DFT results

1. α-cristobalite SiO2(101) with 4.9 single silanols per nm², C atom (in C7H12HfNO; bonded to H, 2 C and Hf; one of 5 alike) of the adsorbed product of the step O-Hf(C5H5)(NMe2)2* + H2O → O-Hf(C5H5)(NMe2)(OH)* + HNMe2 (earlier: HfCp(NMe2)3 binds at O-H and loses NMe2 as HNMe2), coverage 0.61 per nm²: r2SCAN ΔSCF on r2SCAN+rVV10 geometries (remark: not checked against measurements; the product may have lower forms) C 1s BE shift from gas-phase CpHf(NMe2)3 (reference atom: C bonded to H, 2 C and Hf) 0.38 eV, initial-state part of the C 1s shift (relative to C bonded to H, 2 C and Hf in gaseous HfCp(NMe2)3) 0.86 eV, final-state (screening) part of the C 1s shift (relative to C bonded to H, 2 C and Hf in gaseous HfCp(NMe2)3) -0.48 eV